Computed values

1. tetragonal niobium arsenide (I4_1md, No. 109): SevenNet-0 (machine-learned potential) modulus of rigidity (Hill average) 46.42 GPa, Hill-averaged Young's modulus 125.7 GPa, elastic constant C11 229.4 GPa, elastic constant C12 160.9 GPa, elastic constant C13 108.0 GPa, elastic constant C33 147.6 GPa
2. tetragonal In4P2AsSb (P-4m2, No. 115): PBE+D4 modulus of rigidity (Hill average) 25.07 GPa, Hill-averaged Young's modulus 65.30 GPa, elastic constant C11 92.31 GPa, elastic constant C12 29.61 GPa, elastic constant C13 43.79 GPa, elastic constant C33 76.74 GPa
3. Ti4MoN5 (R-3m): PET-OMat-S (machine-learned potential) modulus of rigidity (Hill average) 133.0 GPa, Hill-averaged Young's modulus 345.2 GPa, elastic constant C11 447.7 GPa, elastic constant C12 175.2 GPa, elastic constant C13 224.0 GPa, elastic constant C33 422.1 GPa
4. trigonal YGa2N3 (P-3m1, No. 164): DFT-PBE modulus of rigidity (Hill average) 72.86 GPa, Hill-averaged Young's modulus 192.1 GPa, elastic constant C11 321.9 GPa, elastic constant C12 123.2 GPa, elastic constant C13 81.80 GPa